Simulation summary

[DD-RSH-CAM, as a correction to r²SCAN] AgCd2AlS4 [Pmn21, orthorhombic], (110) surface: ionisation energy of the most stable surface (DD-RSH-CAM) = 7.21 eV, EA (DD-RSH-CAM) = 3.91 eV
[DD-RSH-CAM, as a correction to r²SCAN+rVV10] Hg3TeI4 [I-4m2, tetragonal], (001) surface: ionisation energy of the most stable surface (DD-RSH-CAM) = 6.65 eV, EA (DD-RSH-CAM) = 4.71 eV